Calculated properties

crystal & space group & system & theory & remark & result \\
\hline
Lu & P6$_{3}$/mmc & P = 4 GPa & DFT-PBEsol & - & ρ$_{0}$ × λ (∥ c) 5.538 10⁻¹⁶ Ω m² \\
Au1 Ge1 Lu1 & P6$_{3}$mc & +4.5% equibiaxial strain in (0001), other strain components zero & DFT-PBEsol & - & ρ$_{0}$ × λ (∥ c) 120.7 10⁻¹⁶ Ω m²; strain energy E$_{s}$ 63.03 meV per atom; average in-plane stress (σ$_{xx}$ + σ$_{yy}$)/2 (tensile > 0) 10.15 GPa \\
RuO2 & P42/mnm & - & DFT-PBEsol & - & ρ$_{0}$ × λ (∥ c) 10.99 10⁻¹⁶ Ω m² \\
Al1 Rh1 Ta1 Ti1 & P4mm & - & DFT-r2SCAN & doubtful & ρ$_{0}$ × λ (∥ c) 22.23 10⁻¹⁶ Ω m² \\
Si2 Y1 & R$\bar{3}$m & - & DFT-PBEsol & - & ρ$_{0}$ × λ (∥ c) 24.21 10⁻¹⁶ Ω m² \\
OsO2 & P42/mnm & - & DFT-PBEsol & - & ρ$_{0}$ × λ (∥ c) 16.03 10⁻¹⁶ Ω m² \\
SrPd5 & P6/mmm & - & DFT-r2SCAN & - & ρ$_{0}$ × λ (∥ c) 7.163 10⁻¹⁶ Ω m² \\
PtCuAl3 & P3m1 & on the lattice of NiCuAl3 & DFT-r2SCAN & - & ρ$_{0}$ × λ (∥ c) 19.01 10⁻¹⁶ Ω m² \\
Ag2 Au1 Sb1 & P3m1 & - & DFT-PBEsol & - & ρ$_{0}$ × λ (∥ c) 11.99 10⁻¹⁶ Ω m² \\
Os & P6$_{3}$/mmc & - & DFT-r2SCAN & - & ρ$_{0}$ × λ (∥ c) 4.353 10⁻¹⁶ Ω m² \\
Cu2 Lu1 Si2 & I4/mmm & - & DFT-PBEsol & - & ρ$_{0}$ × λ (∥ c) 16.29 10⁻¹⁶ Ω m² \\
Cu2 H2 Pd1 & I4/mmm & - & DFT-PBEsol & - & ρ$_{0}$ × λ (∥ c) 17.55 10⁻¹⁶ Ω m² \\